Simulation summary

Crystal & Symmetry & System & Method & Remark & Result \\
\hline
missing oxygen atom in a low-density amorphous InGaZnO4 network of 5.24 g/cm³ & - & independent structural model 5 with 168 atoms & DD-PBE0 + transition-state theory with r²SCAN prefactors & a learned potential made the glass; not checked against measurements; corrected for the glass's own relaxation & log D0 (base 10, D0 in cm²/s) from the Arrhenius relation D = D0 exp(-Ea/kT), q = +2, 100 to 400 °C 0.2 \\
gaseous SiEtCl3 & - & name: trichloro(ethyl)silane & binary-encounter-Bethe (BEB) theory on G0W0 levels//ωB97X-D3(BJ) & this method missed its lab check & maximum total EI cross section 18.6 Å² \\
NH3-facilitated reaction of water with SiHF2-SiH3 (a silicon cluster model) that breaks the Si–Si bond in aqueous solution & - & 1 M etchant, 3 more waters treated explicitly, associative channel & B3LYP-D4/C-PCM & this method missed its lab check & increase in Gibbs energy at 25 °C across the pair of points setting the barrier in ωB97M-V 63.4 kJ/mol \\
substitutional palladium on an hafnium site in a-Hf41Si11N48 & - & mean value over the sites sampled & RPBE on r²SCAN geometries & not checked against measurements; a learned potential made the glass; other atoms move most in some hops; some hops don't start from their lowest state; only 1 site gave a value; sites were chosen for an easy hop of the host's atom & Q − Q_self for the vacancy hop, with Hf as the self-diffusing atom (barrier difference less binding) -0.21 eV \\
aluminum nitride (AlN) & - & complex formed by the aluminum vacancy and silicon on the aluminum site, charge +1, spin 3/2, about C1 symmetry, nucleus: Al with 4 N at 1.87 to 1.89 Å, 1.88 Å from the atom with the most spin & PBEsol on HSE06 geometries & the ground state is unsure; the isotropic part lacks core polarization & isotropic hyperfine parameter a for ²⁷Al -8.15 MHz; ²⁷Al anisotropic hyperfine constant b (A∥ = a + 2b) 0.35 MHz \\
bilayer of PtSSe (Se-Pt-S from the bottom) on SnS2 in AbC BaC stacking & - & stacking order: bottom → top, anions: uppercase, in-plane lattices: strained to match & HSE06-D3(BJ) on r²SCAN+rVV10 geometries & not checked against measurements; sensitive to the layer spacing, which this method didn't relax & ΔE vs. AbC AcB stacking 12.31 meV per unit cell \\
thermal ALD of Cu on Cu(111) from [Cu(Me-amd)]2, then CH3CH2OH & - & doses: 10 Pa for 2 s then 100 Pa for 10 s, with 5 s purges, Me-amd: N,N'-dimethylacetamidinate & a mean-field microkinetic model on optB88-vdW//rev-vdW-DF2 (worse than guessing on published processes) & this model missed its lab check; the precursor already loosens a ligand as it lands; the model has no sink for the precursor's carbon, so any that stays limits growth; no sign that the precursor is stable & ALD process window, max. temperature (50–400 °C scanned) 125 °C \\
hexagonal AlCTa2 & P6_3/mmc & beryllium on the tantalum site & r²SCAN & - & Be magnetic moment 0 μ_B; trace of the relaxation volume tensor -3.3 Å³; shortest beryllium-carbon distance 1.89 Å \\
zinc-blende aluminium phosphide & F-43m & chromium on the aluminum site, q = +1, 2 unpaired spins & r²SCAN & - & d(Cr–P) for the 4 closest P atoms 2.32 Å; longitudinal force constant ΦL(Cr–P) for the 4 P atoms nearest to Cr 7.3 eV/Å² \\
In-Zn-O in the amorphous phase (In:Zn at. ratio 1:3) & - & O atom (bonded to 2 In and 2 Zn; 2.92 Å from the defect) at interstitial H (charge +1; as a hydroxyl; nearest metals Zn at 2.2 Å, Zn at 2.3 Å, Zn at 2.5 Å, Zn at 2.7 Å and Zn at 2.7 Å) & r²SCAN & not checked against measurements; a learned potential made the glass; without the cell's charged background, about 0.2 eV higher per unit of positive charge; with the core hole its sign may differ & initial-state O 1s core-level binding energy shift relative to the O average in the defect-free film 0.16 eV; O 1s binding energy shift in the initial-state approximation, relative to the same atom without the defect -0.07 eV \\
alpha-aluminum oxide & R-3c & complex formed by the oxygen vacancy and fluorine on the oxygen site, spin magnetic moments of 0 and 1 μB in charge states -1 and -2, respectively & HISS & the same atoms are lower as another defect; such barriers missed their lab check, and real ones can be far lower & electron capture barrier Eb (classical, CCD, initial charge state q = -1) 0.10 eV; electron capture barrier from Marcus theory (initial charge state -1) 0.10 eV \\
rock-salt MgO with 8 Be for Mg in 16 formula units & - & one quasi-random cell, stress-free, space group P1, pseudocubic axes a ≤ b ≤ c, single domain at 0 K and fixed strain & PBEsol & the same calculation in r2SCAN+rVV10 missed its lab check; the rock-salt cell is probably only metastable; the rock-salt cell is far from its ideal form; r2SCAN+rVV10 misses the rise in permittivity seen in real (Be,Mg)O films & mean static dielectric constant ε0 9.36; b-axis static dielectric constant 8.82; c-axis static κ 9.53 \\
Ga-Zn-O in the amorphous phase (Ga:Zn at. ratio 2:1) & - & Zn atom (bonded to 4 O; 3.97 Å from the defect) at interstitial H (charge -1; as a hydroxyl; nearest metals Ga at 2.5 Å, Zn at 2.5 Å, Zn at 2.5 Å, Ga at 3.0 Å and Ga at 3.0 Å) & r²SCAN & such values missed their lab check; a learned potential made the glass; metals trap two of the electrons; includes a lasting rearrangement of the glass & ⁶⁷Zn quadrupole coupling constant (C_Q) -21.1 MHz; ηQ 0.29 \\
ZB AlN containing 4.17% zinc and 4.17% tin (cation basis) & - & fully relaxed, single Al44Zn2Sn2N48 SQS & HSE06 on r²SCAN+rVV10 geometries & not checked against measurements & ΔEv relative to wurtzite (anion alignment) 0.69 eV; CBM relative to wurtzite CBM (aligned at the anions) -0.54 eV \\
rutile germania & P4_2/mnm & complex formed by aluminum on the germanium site and aluminum on the germanium site, charge 0, spin 1, about Cs symmetry, nucleus: O with 1 Ge at 1.97 Å and 2 Al at 1.98 to 2.02 Å, with the most spin & r²SCAN on HSE06 geometries & - & electric quadrupole interaction constant eQV_zz/h of O-17 -10.1 MHz; local spin population from Voronoi analysis 0.722 electrons \\
4H-SiC slab with a bare (11-20) face & - & surface Si atom (bonded to 3 C, and to Cl of the adsorbate; 0.1 Å below the adsorbate-free surface's top heavy atom; one of 2 alike) beside reacted SiH2Cl2 (split into ClH2Si (on C and Si) and Cl (on Si)), coverage 0.93 × 10¹⁴ cm⁻² & r²SCAN on r²SCAN+rVV10 geometries & other products may be lower & ground-state q_Bader(Si) 2.72 e; Bader charge on Si in the core-hole state, including the charge of the hole 1.91 e; difference between the highest and lowest initial-state Si 2p3/2 shifts of like atoms 0.15 eV \\